At the DFT-HSE06 level, RhSbSe (P213) (at 10 GPa) shows a lowest zone-center optical phonon frequency (negative if imaginary) of 109.5 cm⁻¹.
At the MACE-MPA-0 (machine-learned potential) level, HfBa₂OS₃ (Immm) shows a lowest zone-center optical phonon frequency (negative if imaginary) of -65.34 cm⁻¹.
According to DFT-r2SCAN, In4AlGaN6 (Pm) (+2% uniaxial strain along [100]) has a lowest zone-center optical phonon frequency (negative if imaginary) of 77.76 cm⁻¹.
According to r2SCAN+D3(BJ), TiHf₂S₆ (P3̄m1) (biaxial ε∥ = +1%, (0001) plane) has a lowest zone-center optical phonon frequency (negative if imaginary) of 20.29 cm⁻¹.
According to DFT-PBEsol, BiInF4 (C2/c) (on the lattice of LuInF4) has a lowest zone-center optical phonon frequency (negative if imaginary) of -59.36 cm⁻¹.
According to DFT-r2SCAN, InLu₃C₂F₄ (Cm) has a lowest zone-center optical phonon frequency (negative if imaginary) of 78.86 cm⁻¹, a direction-averaged optical dielectric constant of 5.824 and an isotropically averaged refractive index n(λ → ∞) of 2.413.
At the DFT (LDA) level, YGe₃ (Pm3̄m) shows a lowest zone-center optical phonon frequency (negative if imaginary) of 39.60 cm⁻¹.
At the DFT-r2SCAN level, RbCsTeF₆ (P3) shows a lowest zone-center optical phonon frequency (negative if imaginary) of 42.96 cm⁻¹, a direction-averaged optical dielectric constant of 2.360, an isotropically averaged refractive index n(λ → ∞) of 1.536 and a birefringence (ne − no) of -0.053.